First-principles data

[hybrid DFT (HSE06)] alpha-Al2O3 (space group R-3c, No. 167), point defect Ta_i, charge -1, spin 1, about C1 symmetry, nucleus: Al with 6 O at 1.82 to 1.98 Å, 5.03 Å from the atom with the most spin (remark: this charge is never the stable one; the ground state is unsure; the isotropic part lacks core polarization): smallest-magnitude principal value of the ²⁷Al hyperfine tensor = 9.21 MHz, principal ²⁷Al hyperfine coupling of second-largest magnitude = 9.24 MHz, largest-magnitude principal value of the ²⁷Al hyperfine tensor = 11.1 MHz
[PBE0-D3(BJ)//ωB97X-D3(BJ)] electron-impact ion-pair formation from the gas-phase LaCl3–pyridine adduct, giving LaCl3⁻ and the pyridine radical cation with the electron scattered, py: pyridine (remark: not checked against measurements): 0 K thermochemical threshold energy = 8.86 eV
[r2SCAN+rVV10] clean TiN(100) slab, gain peak (mostly the antisymmetric deformation of CH3 bonded to Si; the higher in wavenumber of 2 such) in the infrared difference spectrum (after less before, reacting groups only, field normal to the surface, 20 cm-1 line width) of the step SiMe3Cl → SiMe3* + Cl*, A_cell = 1.2 nm² (remark: such values missed their lab check in r2SCAN+rVV10; the product may have lower forms): ω_harm = 1466 cm^-1
[r2SCAN+rVV10] bulk β (C2/m) Ga2O3 (remark: not checked against measurements): volume per cation = 26.29 Å³
[transition-state theory on ωB97M-V//r2SCAN+rVV10] SiO2(101) surface (α-cristobalite) bearing 4.9 OH/nm² as single silanols, reaction O-Co(C5H5)* + H2S → O-Co(SH)* + CpH (co-reactant's ligand exchange; following O-H* + CoCp2 → O-Co(C5H5)* + CpH; the grafted Co is bonded to one O and one OH of the surface), lateral cell area of 1.63 nm² (remark: r2SCAN+rVV10 missed its lab check on barriers; a higher saddle may lie on the way; a spin crossing wasn't calculated; the reference surface isn't in its lowest form): common logarithm of the rate constant in s⁻¹ for the adsorbed reactant to cross the barrier at 100 °C = -2.6, common logarithm of the rate constant in s⁻¹ for the adsorbed reactant to cross the barrier at 200 °C = 0.6, common logarithm of the rate constant in s⁻¹ for the adsorbed reactant to cross the barrier at 300 °C = 2.7, common logarithm of the rate constant in s⁻¹ for the adsorbed reactant to cross the barrier at 400 °C = 4.1
[transition-state theory with Eckart tunneling on ωB97M-V//ωB97X-D3(BJ)] metathesis reaction WOCl4 + In(CH3)3 → WO(CH3)Cl3 + In(CH3)2Cl in the gas phase (remark: not checked against measurements; overstated, as the saddle lies below the reactants): log10 of the reaction efficiency k/k_coll at 100 °C in the high-pressure limit = -4.1, log10 of the reaction efficiency k/k_coll at 200 °C in the high-pressure limit = -4.6, log10 of the reaction efficiency k/k_coll at 300 °C in the high-pressure limit = -5.0, log10 of the reaction efficiency k/k_coll at 400 °C in the high-pressure limit = -5.2
[HSE06 on r2SCAN geometries] amorphous GaZnO_x (Ga/Zn = 2/1), Ga atom (with a share of the trapped electrons; neighbours O at 1.91, 1.92 and 1.94 Å; nearest metal Ga at 2.51 Å; 1.6 Å from the defect) at an O vacancy (charge 0; the missing O was bonded to 2 Ga and 1 Zn; nearest metals Ga at 1.5 Å, Ga at 1.6 Å, Zn at 3.3 Å, Ga at 3.3 Å and Ga at 3.5 Å) (remark: such values missed their lab check; a learned potential made the glass): C_Q(⁷¹Ga) = -19.2 MHz, quadrupole asymmetry parameter η = 0.25
[rev-vdW-DF2] reaction Mo(PhMe)2(g) + 6 H2(g) → Mo(s) + 7 C2H4(g) (remark: this method missed its lab check, putting depositions too far uphill): electronic reaction energy ΔE_r = 1.36 eV, free energy change of the reaction at 200 °C, 1 bar of each gas = 0.84 eV, free energy change of the reaction at 300 °C, 1 bar of each gas = 0.58 eV, free energy change of the reaction at 400 °C, 1 bar of each gas = 0.35 eV
[HISS] GaN, Zn_Ga–Fe_Ga, spin state with total moment 4 μB for defect charge 0 and 5 μB for defect charge -1, metastable form of the defect at charge 0: generalised configuration coordinate offset ΔQ between the 0 and -1 charge states = 2.02 amu^½ Å, maximum atomic displacement between charge states 0 and -1 = 0.20 Å
[DD-r2SCAN] MgO (space group Fm-3m), Pd on Mg's site, net spin 1 μB at charge +1 and 2 μB at charge 0 (remark: the carrier changes its orbital on the way; from an extrapolated curve; such barriers missed their lab check, and real ones can be far lower): classical barrier to hole trapping by the defect in charge state 0, from configuration-coordinate curves = 0.33 eV
[rev-vdW-DF2] (110) face of bare tantalum, ordered monolayer of the carboxylic acid C13H23F3O2 (R-COOH → RCOO* + ½ H2, R = 12,12,12-trifluorododecyl), 3.72 molecules/nm², 2 per cell (remark: this kind of calculation missed its lab check; such tilts were far too large; a carboxylate has bent over, and binds through its carbon too): average inclination of the tails to the substrate normal = 49 °
[PBEsol on HSE06 geometries] monoclinic HfO2 (space group P21/c, No. 14), point defect Pb_Hf, charge -1, spin 1/2, about C1 symmetry, nucleus: Hf with 7 O at 1.99 to 2.25 Å, 3.93 Å from the atom with the most spin (remark: this charge is never the stable one; the isotropic part lacks core polarization): A_iso(¹⁷⁷Hf) = 5.53 MHz, ¹⁷⁷Hf dipolar HFC A_dip (A∥ = A_iso + 2A_dip) = 0.83 MHz
[DFT (r2SCAN)] Zr at the (11-21)[1-100] symmetric tilt grain boundary in hcp Ru, substituting on the most open Ru site, one solute atom per 0.84 nm² (remark: this method missed its lab check): impurity segregation energy with respect to the substitutional position in bulk Ru (negative = attractive) = -0.54 eV
[rev-vdW-DF2] atomic I adsorbed on Si-terminated tetragonal WSi2(112) precovered with 5.6 I per nm², 1.24 nm² cell (remark: the surface itself rearranges; the layer rearranges into a higher form than its reference, and a lower one may exist; the layer has a lower arrangement that the search missed; may include a further rebuilding of the surface): net atoms-in-molecules (AIM) charge of the adsorbate = -0.42 e, change in surface work function after adsorption = -0.13 eV, upper end of the adsorbate's harmonic vibrational spectrum = 132 cm^-1
[DFT (r2SCAN)] V2AlC (space group P63/mmc, No. 194), point defect Re_i (remark: not checked against measurements): dissolution energy of Re, referenced to bulk Re = 4.12 eV
[binary-encounter-Bethe (BEB) theory on G0W0 levels//ωB97X-D3(BJ)] gaseous Mg(CF3)2, name: bis(trifluoromethyl)magnesium (remark: not checked against measurements): electron kinetic energy at the ionisation cross-section peak (E_peak) = 108 eV
[rev-vdW-DF2] cluster of 5 Sn atoms on a 1L h-BN sheet, prior to any reaction with the substrate (remark: the same calculation in r2SCAN+rVV10 missed its lab check): E(heaped or upright) − E(flat-lying) = -0.86 eV
[hybrid DFT (HSE06)] C-type La2O3, point defect Pt_i: minimum Pt–O interatomic distance in charge state +4 = 2.06 Å, minimum Pt–O interatomic distance in charge state +2 = 2.08 Å, minimum Pt–O interatomic distance in charge state 0 = 1.99 Å
[PBEsol on r2SCAN+rVV10 geometries] free-standing (001) slab of polar orthorhombic (Pca21) ZrO2 with 6 cation layers, polar along c, 1×2 in-plane supercell, 2 ion pairs adsorbed (OH⁻ on the positive side, H⁺ on the negative side), 2 substitutional gadolinium on zirconium sites and 1 oxygen vacancy per 53 Å² supercell, dopants in the cation plane nearest the negative polar surface (remark: not checked against measurements; includes a lasting rearrangement of the host): dissolution energy of bixbyite Gd2O3 with displaced host cations forming monoclinic ZrO2 = -0.387 eV per Gd
[rev-vdW-DF2] (110) face of bare copper, ordered monolayer of the thiol C12H26S (R-SH → RS* + ½ H2, R = dodecyl), 5.58 molecules/nm², 1 per cell (remark: this kind of calculation missed its lab check; without the metal adatoms that real thiolates bind; such tilts were far too large): off-normal tilt of the molecular chains = 17 °
[r2SCAN ΔSCF on r2SCAN+rVV10 geometries] bare anatase TiO2(101), surface Ti atom (bonded to 5 O, and to F of the adsorbate; 0.8 Å below the adsorbate-free surface's top heavy atom) beside intact adsorbed CHF3, coverage 0.86 per nm² (remark: its lab check passed, but had no case like this; its calibration, in a metal, may not carry over; less sure for a transition metal in a compound): Ti 2p3/2 BE (vs. E_vac of the adsorbate-free surface, one-point calibration to experiment) = 463.37 eV
[r2SCAN with HSE06 band edges] HfSiO4 (space group I41/amd, No. 141), point defect Pt_Si (remark: such peaks were too low in GaN): peak emission energy E_em for electron capture at charge 0 (if radiative) = 2.52 eV
[harmonic transition-state theory on rev-vdW-DF2] dissociation of adsorbed Al(CH3)3F into adsorbed Al(CH3)3 and F on the Al/Ru-terminated RuAl(110) surface (remark: this method missed its lab check on barriers; only an estimate, as no saddle converged): log10 of the backward rate constant in site⁻¹ s⁻¹ at 300 °C and unit coverages = 9.0
[r2SCAN molecular dynamics] bare In0.5Ga0.5As(110) surface, recoil ejection of As from the surface, out-of-plane outward kick to As, recoil energy 7.593 eV, surface bonds 2 As-Ga and 1 As-In, 0.18 Å below the highest atom, 1.46 nm² cell, T 0 K, one MD run: highest force resisting the escape of As from the surface = 3.39 eV/Å, As rise at F_max = 1.38 Å, emission angle with respect to the normal at the moment the arsenic escapes the surface = 44 °, lateral kinetic energy of the As atom as it clears the surface = 0.52 eV, substrate kinetic energy as the arsenic atom escapes from the surface = 0.59 eV, largest slab-atom displacement at the moment the ejected As comes clear = 1.16 Å
[TASK] substitutional C on an O site with added H near the amorphous Al2O3/amorphous InGaZnO4 interface, within non-crystalline InGaZnO4, 3.5 Å from interface no. 2 (remark: one site in one model; shallow levels aren't counted; the passivant doesn't stay bonded at the defect; includes a wider rearrangement of the stack): preferred charge state for a Fermi level at the valence band top of amorphous InGaZnO4 = 7 e, stable charge state at the CBM of amorphous InGaZnO4 = 1 e
[DD-PBE0 on HSE06 geometries] AlN, point defect Ag_Al, charge 0, spin 1, about C1 symmetry, nucleus: Ag with 4 N at 2.12 to 2.17 Å, part of the defect, 2.17 Å from the atom with the most spin (remark: transition-metal guests' couplings missed their lab check; the orbital term is left out, and may be large): (A_∥ − A_iso)/2 for ¹⁰⁷Ag = 6.63 MHz
[r2SCAN-D4//ωB97X-D3(BJ)] the product complex of the gas-phase ligand exchange RuH(O)F3 + BH3 → RuH2(O)F2 + BH2F, singlet (remark: not checked against measurements; a species has a lower, rearranged form): 298 K enthalpy referenced to the isolated reactants = -192.4 kJ/mol
[r2SCAN+rVV10//rev-vdW-DF2] SiH3N(CH3)2* → SiH2N(CH3)2* + H* on Si-terminated RhSi(011) (MnP type, b < a < c) with 10.1 F nm⁻² preadsorbed, lateral cell area: 1.58 nm² (remark: the same calculation in rev-vdW-DF2 missed its lab check on clean surfaces' barriers; the surface itself rearranges; the layer rearranges into a lower form than its reference; it may split as it lands; the layer has a lower arrangement that the search missed; counts from the reactant's rearranged layer; may include a further rebuilding of the surface): intrinsic activation energy of the surface step, from the adsorbed reactant = 0.19 eV
[vdW-DF2] SiH(CH3)3 adsorbed on the bare (111) surface of Ni, coverage 1.20 per nm², reacted: split into SiC3H9 (on Ni) and H (on Ni), 1 Si-H bond opened (remark: the same calculation in r2SCAN+rVV10 missed its lab check; other products may be lower): reactive adsorption energy from the gas (negative if exothermic) = -0.69 eV
[hybrid DFT (HSE06)] MgAl2O4 spinel (space group Fd-3m, No. 227), point defect W_Mg, atoms exchanged with reservoirs of the pure elements (remark: a hybrid suits this metal reservoir poorly; not checked against measurements): defect formation energy E^f for a mid-gap Fermi level = 6.23 eV, lowest-formation-energy charge state at midgap = 2 e, formation energy E_f of the defect with charge +4 for a Fermi level at the top of the valence band = -5.07 eV, formation energy E_f of the defect with charge +3 for a Fermi level at the top of the valence band = -3.29 eV, formation energy E_f of the defect with charge +2 for a Fermi level at the top of the valence band = -0.95 eV, formation energy E_f of the defect with charge +1 for a Fermi level at the top of the valence band = 3.45 eV
[DFT (r2SCAN)] an O vacancy with added 2 F near the interface of SiO2 on 4H-SiC(11-20), 0.6 Å into the amorphous SiO2 from interface 1 (remark: one site in one model; shallow levels aren't counted): charge state stable throughout the bandgap of 4H-SiC = 0.00 e
[transition-state theory with Eckart tunneling on ωB97M-V//ωB97X-D3(BJ)] gas-phase reaction TiCl3F + HCl → TiCl4 + HF (remark: this method missed its lab check on rates): base-10 logarithm of the limiting high-pressure rate constant k_∞ in cm³ molecule⁻¹ s⁻¹ at 100 °C = -22.2, base-10 logarithm of the limiting high-pressure rate constant k_∞ in cm³ molecule⁻¹ s⁻¹ at 200 °C = -20.3, base-10 logarithm of the limiting high-pressure rate constant k_∞ in cm³ molecule⁻¹ s⁻¹ at 300 °C = -19.1, base-10 logarithm of the limiting high-pressure rate constant k_∞ in cm³ molecule⁻¹ s⁻¹ at 400 °C = -18.1